Computed values

At the PBE0-D3(BJ)//ωB97X-D3(BJ) level, the gas-phase reaction MoO2Br2 + SiF(OH)(OSiH3)2 → MoO2(OSiF(OSiH3)2)Br + HBr (second reactant: a molecular model of a silanol beside a fluoride; surface modeled: silica) (remark: not checked against measurements) shows an activation enthalpy at 298 K relative to the separated reactants on the singlet surface of 31.4 kJ/mol.
According to HSE06 ΔSCF on r²SCAN+rVV10 geometries, a surface Si atom (bonded to 3 Si, and to S of the adsorbate; 0.5 Å below the adsorbate-free surface's top heavy atom) beside intact adsorbed MeSH on bare Si(100), with buckled dimers (p(2×2)) (coverage 0.85 per nm²) (remark: its lab check passed, but had no case like this; at best metastable, as a reacted form is lower) has a Si 2p3/2 BE (vs. E_vac of the adsorbate-free surface, one-point calibration to experiment) of 104.96 eV and a Si 2p3/2 binding energy shift relative to the substrate peak of 0.67 eV.
At the LAK on r²SCAN geometries level, an In atom (bonded to 6 O; 3.89 Å from the defect) at an O vacancy (charge +2; the missing O was bonded to 4 In; nearest metals In at 2.5 Å, In at 2.6 Å, In at 2.6 Å, In at 2.8 Å and In at 3.3 Å) in amorphous In2O3 (remark: such values missed their lab check, which had only other elements; a learned potential made the glass; the sign means little, as η is near 1) shows a nuclear quadrupole interaction constant C_Q(¹¹⁵In) of 57 MHz.
At the LAK on r²SCAN geometries level, a Ga atom (bonded to 4 O; 3.57 Å from the defect) at an O vacancy holding two H (charge +2; as one H on metal and a hydroxyl; the missing O was bonded to 2 In and 2 Zn; nearest metals In at 1.9 Å, In at 2.1 Å, Zn at 2.4 Å, Zn at 3.1 Å and Ga at 3.6 Å) in reduced-density amorphous InGaZnO4 (ρ = 5.53 g cm⁻³) (remark: such values missed their lab check; a learned potential made the glass) shows a nuclear quadrupole coupling constant C_Q of ⁷¹Ga of 13.5 MHz.
According to ωB97M-V//PBE0-D3(BJ), the gas-phase reaction Mg(OtBu)2 + H2O → Mg(OH)(OtBu) + tBuOH (remark: not checked against measurements) has a 298 K reaction enthalpy of 0.2 kJ/mol, a free energy change ΔG for the reaction at 298 K, 1 bar of -9 kJ/mol, a free energy change ΔG for the reaction at 500 K, 1 bar of -17 kJ/mol and a free energy change ΔG for the reaction at 700 K, 1 bar of -27 kJ/mol.
According to r²SCAN+rVV10//rev-vdW-DF2, Pt(111) slab with a NH adsorbate layer (slab cell with a surface area of 1.29 nm²) has an E_form per adsorbate (mean, 0.8 nm⁻², reference states NH3(g), H2(g)) of 0.06 eV, an E_form per adsorbate (mean, 2.3 nm⁻², reference states NH3(g), H2(g)) of 0.15 eV, an E_form per adsorbate (mean, 4.7 nm⁻², reference states NH3(g), H2(g)) of 0.39 eV, an E_form per adsorbate (mean, 7.0 nm⁻², reference states NH3(g), H2(g)) of 0.67 eV and an E_form per adsorbate (mean, 14.8 nm⁻², reference states NH3(g), H2(g)) of 1.92 eV.
At the rev-vdW-DF2 level, SiH3N(CH3)2 on Si-terminated tetragonal MoSi2(112) with 12.1 preadsorbed O atoms per nm² (slab cell with a surface area of 1.24 nm²) (remark: the surface itself rearranges; the layer has a lower arrangement that the search missed; may include a further rebuilding of the surface) shows a net Bader charge of the adsorbate of 0.09 e, an adsorption-induced work function change of -1.19 eV and an ω_max of the adsorbate (harmonic) of 3071 cm⁻¹.
At the optB86b-vdW on r²SCAN geometries level, a tantalum atom occupying an aluminum lattice site in NiAl [#221] (rich limits from the elemental reference phases or the onset of spontaneous vacancy formation, neglecting secondary compound phases) (remark: not checked against measurements) shows a defect formation energy of dissolved Ta, Ni-rich chemical potentials, bulk Ta reference of -0.01 eV and a defect formation energy of dissolved Ta, Al-rich chemical potentials, bulk Ta reference of 1.05 eV.